Computed values

At the TASK on r2SCAN geometries level, the 3C polytype of SiC (F-43m) with indium substituting for 6.25% of the carbon at a dopant density of 3.0×10²¹ cm⁻³ (periodic array of neutral dopants, at the undoped r2SCAN lattice, no spin-orbit coupling) (remark: not checked against measurements; the valence band edge is ill-defined) shows a theoretical average minority-spin In p-level energy in the gap above the valence-band edge of 1.59 eV, a theoretical onset of the minority-spin In p-derived gap state above the VBM of 1.08 eV, a theoretical upper edge of the minority-spin indium p level in the band gap above the valence-band maximum of 2.07 eV, an occupancy of the minority-spin In p-like gap state of 75 % and an In-projected weight of the minority-spin In p level within the bandgap of 32 %.